Calculated properties

r2SCAN meta-GGA run on Ca2MgAsP (Cmc21) finished: rms displacement at 298 K (As, a) = 0.085 Å, rms displacement at 298 K (As, b) = 0.092 Å, rms displacement at 298 K (As, c) = 0.087 Å, rms displacement at 298 K (P, a) = 0.079 Å, rms displacement at 298 K (P, b) = 0.093 Å, rms displacement at 298 K (P, c) = 0.110 Å
HSE06 with spin–orbit coupling run on TaP (I41md, #109), p-type carriers finished: Seebeck coefficient at 300 K (doping 1e+18 per cm³) = 1 μV/K, Seebeck coefficient at 300 K (doping 1e+19 per cm³) = 10 μV/K, Seebeck coefficient at 300 K (doping 1e+20 per cm³) = 53 μV/K, Seebeck coefficient at 300 K (doping 1e+21 per cm³) = 23 μV/K
HSE06 with spin–orbit coupling run on Cu2Ga2TeSe3 (C2, #5), CB electrons finished: Seebeck coefficient at 300 K (doping 1e+18 per cm³) = -220 μV/K, Seebeck coefficient at 300 K (doping 1e+19 per cm³) = -76 μV/K, Seebeck coefficient at 300 K (doping 1e+20 per cm³) = -23 μV/K
HSE06 with spin–orbit coupling run on AgBiSCl2 (Cmcm, #63), p-type carriers finished: highest power factor over relaxation time (300 K) = 14 ×10¹⁰ W/(m K² s), highest power factor over relaxation time (600 K) = 31 ×10¹⁰ W/(m K² s), highest power factor over relaxation time (900 K) = 44 ×10¹⁰ W/(m K² s)
r2SCAN+rVV10 and r2SCAN run on SiH (P-3m1, #164) finished: strongest infrared line = 509 cm-1, strongest infrared line's intensity = 270 km/mol, total infrared intensity = 410 km/mol, highest polar longitudinal frequency = 2185 cm-1
HSE06 with spin–orbit coupling run on CuAu-ordered Ga0.5Al0.5N, CB electrons finished: Seebeck coefficient at 600 K (doping 1e+18 per cm³) = -424 μV/K, Seebeck coefficient at 600 K (doping 1e+19 per cm³) = -233 μV/K, Seebeck coefficient at 600 K (doping 1e+20 per cm³) = -98 μV/K
r2SCAN meta-GGA run on EuYSi4N7 (P63mc, #186) finished: calculated band gap = 1.0 eV
r2SCAN with spin–orbit coupling run on Ag2In2GeSe6 (Cc, #9), p-type carriers (remark: The undoped crystal's own electrons and holes change the coefficient by 10 μV/K or more up to 10¹⁹ per cm³ at 900 K, and the second set's often at heavier doping and lower temperature too. Those values, of which some even have their sign reversed, hang on the gap, and on giving electrons and holes the same relaxation time. r2SCAN usually makes a gap too narrow. HSE06 gives these bands a gap of 1.34 eV) finished: Seebeck coefficient at 600 K (doping 1e+18 per cm³) = 648 μV/K, Seebeck coefficient at 600 K (doping 1e+19 per cm³) = 454 μV/K, Seebeck coefficient at 600 K (doping 1e+20 per cm³) = 266 μV/K, Seebeck coefficient at 600 K (doping 1e+21 per cm³) = 123 μV/K
r2SCAN+rVV10 run on C8H12S2 (Cmce, #64) finished: mean phonon frequency (C) = 784 cm-1, mean phonon frequency (H) = 1660 cm-1, mean phonon frequency (S) = 270 cm-1
r2SCAN meta-GGA run on SrIrTeO6 (P-31c, #163) finished: vibrational free energy (50 K) = 68 meV/atom, vibrational free energy (100 K) = 66 meV/atom, vibrational free energy (200 K) = 56 meV/atom, vibrational free energy (298 K) = 39 meV/atom, vibrational free energy (600 K) = -49 meV/atom, vibrational free energy (1000 K) = -220 meV/atom
r2SCAN+U run on CaMnSi2O6 (C2/c), at 600 K finished: frequency below which heat is carried in 100 nm grains (50%) = 125 cm-1, frequency below which heat is carried in 100 nm grains (90%) = 524 cm-1
r2SCAN meta-GGA run on Na2Mn2Se3 (C2/c) (remark: without LO-TO splitting) finished: highest zone-center phonon frequency = 257 cm⁻¹